* Ga2SeS, sheet, -1% biaxial strain in its plane: r²SCAN (remark: doubtful) VBM depth below vacuum 6.40 eV
* NbOBrI, nanosheet, strained +3% along both in-plane axes: SCAN CBM depth below vacuum 4.15 eV
* orthorhombic Fe<sub>2</sub>PtNi<sub>5</sub> (space group Pmm2): PET-OMat-S (machine-learned potential) Voigt–Reuss–Hill shear modulus 93.09 GPa, Hill Young's modulus E<sub>H</sub> 230.8 GPa, Voigt-Reuss-Hill Poisson ratio ν<sub>VRH</sub> 0.240, longitudinal sound velocity v<sub>l</sub> (polycrystalline) 5.058 km/s, v<sub>t</sub> (polycrystal) 2.960 km/s, θ<sub>D</sub> from elastic constants 430.1 K
* Sn2Si4C3Ge3 (space group P3m1): LAK D(E) averaged from about 0.4 eV below to about 0.4 eV above E<sub>F</sub> 0.159 states/eV per atom
* hexagonal GeTiO<sub>4</sub> (space group P6<sub>3</sub>): GGA-PBEsol density 2.382 g/cm3, ⟨d<sub>NN</sub>⟩ 1.751 Å, lattice parameter a 5.610 Å, length of lattice vector c 9.438 Å, average of the 4 shortest interatomic distances from the Ti site 1.797 Å
* rhombohedral MgZn<sub>4</sub>S<sub>5</sub> (space group R3m): mBJ electron band mass 0.28 m₀
* tetragonal LaNbSe<sub>4</sub> (space group P-4m2), at the lattice parameters of YNbSe<sub>4</sub>: GGA-PBEsol ⟨d<sub>NN</sub>⟩ 2.718 Å, average of the 4 shortest interatomic distances from the La site 2.840 Å
* trigonal Cd<sub>5</sub>ZnS<sub>3</sub>Se<sub>3</sub> (space group P3m1), (0001) plane strained biaxially by +0.5%: PBE+D4 calculated direct gap E<sub>g</sub>,dir 0.653 eV
* orthorhombic TiPtSi (space group Pnma), (001) plane strained biaxially by -0.8%: GGA-PBE V/N 14.8 A^3/atom
* SbCo2GaO6 (space group R3): PBE+U largest single-site spin moment (m<sub>max</sub>) 2.700 Bohr magnetons
* tetragonal FeTi<sub>2</sub>CSn (space group P4/mmm): revPBE (remark: not the ground state; doubtful: it includes the strain energy of another functional's geometry) ΔE<sub>f</sub> -0.38 eV atom⁻¹
* orthorhombic Ti<sub>2</sub>N<sub>2</sub>O (space group Cmc2<sub>1</sub>): GGA-PBE electron band mass 0.93 m₀